Computed values

ScAuOSe [Cmme] was studied in rev-vdW-DF2 (remark: doubtful: it includes the strain energy of another functional's geometry), where its ΔHf equals -1.82 eV per atom.
LiSrAs [P-6m2] (constrained to the LiSrP lattice) was studied in PBEsol+D3, where its calculated energy gap equals 0.59 eV.